[HSE06] IrPt2 in P-3m1: lowest ω_opt(Γ) (< 0 if imaginary) = 78.87 cm^-1
[LDA (VWN)] ScTiN in P-6m2 (remark: doubtful: the average over energy may be far from the value at the Fermi level itself, and can even change the other way): electronic density of states near the Fermi level (within about 0.2 eV) = 0.521 states/eV per atom
[HSE06] Sc5AlN6 in Pmmm (remark: doubtful: it includes the strain energy of another functional's geometry): formation energy from the elements = -1.94 eV per atom
[MACE-MPA-0 (machine-learned potential)] rock-salt yttrium(III) nitride, sheared by +3.6% between the [001] and [110] axes: lowest ω_opt(Γ) (< 0 if imaginary) = 193.4 cm^-1
[vdW-DF-cx] HfSnPt2Se8 in P2/m, -1.2% uniaxial strain parallel to [100]: volume = 23.4 Å³/atom
[PBEsol] Rb2CdO2 in I4/mmm: Θ_D (elastic) = 192.9 K
[PET-OMAD-S+D3(BJ) (machine-learned potential)] Ti2Sn3S7Se3 in P3m1, +1.5% uniaxial strain parallel to [11-20]: E_strain = 1.669 meV per atom, applied uniaxial stress (σ > 0 for tension) = 1.707 GPa
[HSEsol] ZrCuIn in P63mc: calculated E_g = 0.00 eV
[PBEsol+D3(BJ)] Mg6Se2TeS3 in P1: CBM effective mass = 0.21 m0
[r2SCAN+SOC] BaRh2Sn in R-3m, +1.5% uniaxial strain parallel to [0001]: calculated E_g = 0.00 eV
[HSE06] Ca2FeO3 in P-3m1: calculated E_g = 3.12 eV
[DSH] CsAuH2 in R-3m: calculated minimum direct energy gap = 6.089 eV